First-principles data

| Formula | Space group | Case | Method | Result |
|---|---|---|---|---|
| B3 C20 Na3 | Pm-3n | - | r2SCAN | bulk modulus 322 GPa |
| (110) C1 Si1 surface | I4cm | slab: large | the study of adsorption in HSE06 (starting from r²SCAN's structures) | hydrogen adsorption energy calculated with the HSE06 hybrid functional -1.90 eV |
| Ni16CrSi7O32 | Cm | - | r²SCAN+U | net magnetization 0.00 μB/atom |
| Bi1 La1 O1 S2 | P2_1/m | - | r²SCAN+rVV10 | atomic volume 22.9 Å³ per atom |
| (001) Ir9 O1 surface | C2/m | slab: large | r2SCAN | r²SCAN adsorption energy of H -0.45 eV; adsorption energy of CH3 calculated with the r²SCAN functional 0.74 eV; r2SCAN adsorption energy of H relative to that of CH3 -1.19 eV |
| Mo1 O6 Rb1 Ta1 | Ima2 | - | r2SCAN | energy gain on self-trapping of an excess electron 0.93 eV; energy of the self-trapped electron level below the conduction band edge 1.96 eV; small electron polaron binding energy on a metal or metalloid site 0.93 eV |
| Ga1 Zr3 | Pm-3n | - | r2SCAN | shear elastic modulus 54 GPa; Young's modulus 139 GPa |
| Ag3 Se1 Ta1 Te3 | R3m | - | r²SCAN's bands and phonons, by Fröhlich's formula | Fröhlich polaron coupling constant for the carrier type with stronger coupling, using phonons from r2SCAN 0.4 |
| FeNi2 | Cmcm | - | r2SCAN | atomic volume 11.0 Å³ per atom |
| Cu1 Mg31 N32 Ta1 Ti7 | P1 | - | r²SCANh | atomic volume 11.8 Å³ per atom |
| Ba4CoNb3O12 | R-3m | - | r2SCAN | atomic volume 13.8 Å³ per atom |
| (001) Al1 Li2 Pd2 surface | I4/mmm | - | RPBE | ΔE_H (RPBE) -0.21 eV; ΔE_ads(CO) at the RPBE level -0.42 eV; H adsorption energy minus CO adsorption energy (RPBE) 0.21 eV |
| Mo1 N12 Nb7 | Pm | neutral N-site vacancy (VN) | r2SCAN | net magnetic moment of the vacancy supercell relative to the pristine supercell 0.00 Bohr magnetons |
| Al8 Dy1 Mn4 | I4/mmm | - | r2SCAN | theoretical density 4.95 g/cc; formation energy with respect to competing phases -10 meV atom⁻¹; total DOS at the Fermi energy 0.30 per eV per atom |
| (010) O7 Se1 V2 surface | P2_12_12_1 | - | r2SCAN | surface energy σ 0.20 J/m2 |
| Bi2 O2 Se1 | I4/mmm | - | HSE06 | theoretical bandgap 1.14 eV |